ωB97X-D3(BJ) run on transition state of the gas-phase reaction Hf(CH3O)(MeCp)2(CH3) + C6H5OH → Hf(OC6H5)(CH3O)(MeCp)2 + CH4, singlet path; second reactant: a molecular model of a phenolic hydroxyl; surface modeled: an oxidised carbon mask, or a resist finished: breaking Hf–C bond length = 2.47 angstrom, bond order (Mayer) of the Hf–C bond undergoing cleavage = 0.67, breaking H–O bond length = 1.16 angstrom, bond order (Mayer) of the H–O bond undergoing cleavage = 0.45, Hf···O separation in the nascent bond = 2.45 angstrom, Hf–O Mayer bond order (forming bond) = 0.30
ωB97X-D3(BJ) run on gas-phase reaction Hf(CH3O)(MeCp)2(CH3) + B(OH)(OSiH3)2 → Hf(OB(OSiH3)2)(CH3O)(MeCp)(CH3) + MeCpH, second reactant: a molecular model of boron's hydroxyl; surface modeled: silica; MeCpH: 1-methylcyclopentadiene finished: distance between the Hf and C atoms of the reacting bond in the first reactant = 2.50 angstrom, Hf–C Mayer bond order in the first reactant (reacting bond) = 1.63, Hf partial charge in the first reactant (Hirshfeld scheme) = 0.56 e, second reactant's reacting H–O bond length = 0.96 angstrom, Mayer bond order of the reacting H-O bond in the second reactant = 0.91
ωB97X-D3(BJ) run on product complex of the gas-phase reaction Hf(CH3O)(MeCp)2(CH3) + HOSiH2OSiH2OH → Hf(OSiH2OSiH2OH)(CH3O)(MeCp)(CH3) + MeCpH, singlet; second reactant: a molecular model of a pair of neighbouring silanols; surface modeled: silica; MeCpH: 1-methylcyclopentadiene finished: Hf–C distance (bond broken in the reaction) = 4.12 angstrom, Mayer bond order (MBO) of the Hf–C bond cleaved during the reaction = 0.00, H–O distance (bond broken in the reaction) = 3.45 angstrom, Mayer bond order (MBO) of the H–O bond cleaved during the reaction = 0.00, d(Hf–O) for the bond formed by the reaction = 2.01 angstrom, Hf-O Mayer bond order (bond formed by the reaction) = 0.85
ωB97X-D3(BJ) run on the product complex of the gas-phase reaction Hf(CH3)2Cp2 + SiH(NH2)3 → HfH(CH3)Cp2 + Si(CH3)(NH2)3, singlet; second reactant: a molecular model of a hydride on nitride; surface modeled: silicon nitride finished: Hf–C distance (bond broken in the reaction) = 4.28 angstrom, Mayer bond order (MBO) of the Hf–C bond cleaved during the reaction = 0.00, Si–H distance (bond broken in the reaction) = 3.28 angstrom, Mayer bond order (MBO) of the Si–H bond cleaved during the reaction = 0.00, d(Hf–H) for the bond formed by the reaction = 1.88 angstrom, Hf-H Mayer bond order (bond formed by the reaction) = 0.92
ωB97X-D3(BJ) run on transition state of the gas-phase reaction Hf(MeCp)2(CH3)2 + SiH3OH → Hf(OSiH3)(MeCp)2(CH3) + CH4, singlet path; second reactant: a molecular model of a lone silanol, in its smallest model; surface modeled: silica finished: breaking Hf–C bond length = 2.52 angstrom, bond order (Mayer) of the Hf–C bond undergoing cleavage = 0.73, breaking H–O bond length = 1.05 angstrom, bond order (Mayer) of the H–O bond undergoing cleavage = 0.60, Hf···O separation in the nascent bond = 2.30 angstrom, Hf–O Mayer bond order (forming bond) = 0.40
ωB97X-D3(BJ) run on transition state of the gas-phase reaction Hf(CH3O)(MeCp)2(CH3) + cyclo[CH2SiH2CH2SiH2] → Hf(CH2SiH2CH2SiH2CH3)(CH3O)(MeCp)2, singlet path; second reactant: a molecular model of a carbosilane ring of two Si; surface modeled: a low-k organosilicate (remark: another of the model's groups binds in the highest saddle, which may lie too low) finished: breaking Hf–C bond length = 2.58 angstrom, bond order (Mayer) of the Hf–C bond undergoing cleavage = 0.55, breaking Si–C bond length = 2.01 angstrom, bond order (Mayer) of the Si–C bond undergoing cleavage = 0.76, Hf···C separation in the nascent bond = 2.55 angstrom, Hf–C Mayer bond order (forming bond) = 0.42
ωB97X-D3(BJ) run on transition state of the gas-phase reaction Hf(CH3O)3Cp + cyclo[CH2SiH2CH2SiH2] → Hf(CH2SiH2CH2SiH2(cyclo[CHCHCHCHCH]))(CH3O)3, singlet path; second reactant: a molecular model of a carbosilane ring of two Si; surface modeled: a low-k organosilicate (remark: another of the model's groups binds in the highest saddle, which may lie too low) finished: breaking Hf–C bond length = 2.58 angstrom, bond order (Mayer) of the Hf–C bond undergoing cleavage = 0.56, breaking Si–C bond length = 2.02 angstrom, bond order (Mayer) of the Si–C bond undergoing cleavage = 0.77, Hf···C separation in the nascent bond = 2.48 angstrom, Hf–C Mayer bond order (forming bond) = 0.39
ωB97X-D3(BJ) run on gaseous HfMeCl⁺, doublet, cation of: chloro(methyl)hafnium finished: Hf–C separation = 2.117 angstrom, Hf–Cl separation = 2.243 angstrom, angle subtended at Hf by C and Cl = 104 deg
ωB97X-D3(BJ) run on transition state of the gas-phase reaction Hf(CH3O)(MeCp)2(CH3) + cyclo[OSiH2OSiH2] → Hf(OSiH2OSiH2CH3)(CH3O)(MeCp)2, singlet path; second reactant: a molecular model of a siloxane ring of two Si; surface modeled: silica finished: breaking Hf–C bond length = 2.34 angstrom, bond order (Mayer) of the Hf–C bond undergoing cleavage = 0.88, breaking Si–O bond length = 1.70 angstrom, bond order (Mayer) of the Si–O bond undergoing cleavage = 0.88, Hf···O separation in the nascent bond = 2.46 angstrom, Hf–O Mayer bond order (forming bond) = 0.17
ωB97X-D3(BJ) run on transition state of the gas-phase reaction Hf(CH3O)3Cp + B(OH)(OSiH3)2 → Hf(OB(OSiH3)2)(CH3O)3 + CpH, singlet path; second reactant: a molecular model of boron's hydroxyl; surface modeled: silica (remark: another of the model's groups binds in the highest saddle, which may lie too low) finished: breaking Hf–C bond length = 2.69 angstrom, bond order (Mayer) of the Hf–C bond undergoing cleavage = 0.43, breaking H–O bond length = 1.24 angstrom, bond order (Mayer) of the H–O bond undergoing cleavage = 0.39, Hf···O separation in the nascent bond = 2.21 angstrom, Hf–O Mayer bond order (forming bond) = 0.50
ωB97X-D3(BJ) run on gas-phase reaction HfCpCl3 + Si(OCH3)(OSiH3)3 → Hf(OSi(OSiH3)3)Cl3 + cyclo[CH(CH3)CHCHCHCH], second reactant: a molecular model of a methoxy group; surface modeled: silica finished: distance between the Hf and C atoms of the reacting bond in the first reactant = 2.47 angstrom, Hf–C Mayer bond order in the first reactant (reacting bond) = 1.82, Hf partial charge in the first reactant (Hirshfeld scheme) = 0.56 e, second reactant's reacting C–O bond length = 1.42 angstrom, Mayer bond order of the reacting C-O bond in the second reactant = 0.87, Hirshfeld (stockholder) charge of carbon in the second reactant = -0.02 e